Computed values

lead metastannate [R3̄, No. 148] / DFT (PBEsol) / K_0 40 GPa
TaAl₂O₄ (tantalum aluminum oxide) [Imma, No. 74], fixed TaGa₂O₄ cell / hybrid DFT (HSE06) / calculated band gap 0.00 eV
FeNi₂Sb (iron nickel antimonide) [Fm3̄m, No. 225] / PET-OMat-S (machine-learned potential) (remark: not the ground state) / frequency of the lowest Γ-point optical mode (negative values denote imaginary frequencies) 121.1 cm^-1
C7H6P2 [P21] / HSE06+D3 (remark: doubtful) / harmonic average of the effective mass of holes over crystal directions 3.364 mₑ
CdSnMg₂O₄ (cadmium tin magnesium oxide) [Pmm2, No. 25] / hybrid DFT (HSE06) / calculated min. direct gap 2.171 eV
Hf₃GeO [Cmcm, No. 63], under uniaxial strain of -2.4% in the [100] direction / DFT (r2SCAN) / atomic volume 15.9 Å³/atom
intermetallic TaRu [P4/mmm, No. 123], ε_biax = -1% in the (100) plane / WC / reflectivity at 589 nm 52.03 % / n(589 nm) 4.223 / optical constant k at λ = 589 nm 2.817 / n(193 nm) 1.290 / optical constant k at λ = 193 nm 3.177
MoPd₃Si₅ (molybdenum palladium silicide) [P3m1, No. 156] / hybrid DFT (HSE06) / calculated band gap 0.00 eV